Simulation summary

- Ga2TeSe2 [I41md, #109], Te(i) center, in the growth that favours it most: r2SCAN+rVV10 with HSE06 band edges (remark: further charges may be stable) defect formation energy E^f for a mid-gap Fermi level 1.14 eV
- AlN, V(Al)–Hf(Al) complex: HSE06 total magnetic moment in charge state 0 2 Bohr magnetons, total magnetic moment in charge state -1 1 Bohr magnetons, total magnetic moment in charge state -2 0 Bohr magnetons
- Al7BN8 [Cm], interstitial Si: r2SCAN with HSE06 band edges unpaired-spin count for q = +4 0.00, unpaired-spin count for q = +2 0.00, unpaired-spin count for q = +1 1, unpaired-spin count for q = 0 0.00, unpaired-spin count for q = -1 1
- InN0.977Sb0.023 [P63mc, #186], substitutionally disordered alloy: HSE06 theoretical electronic band gap 0.4 eV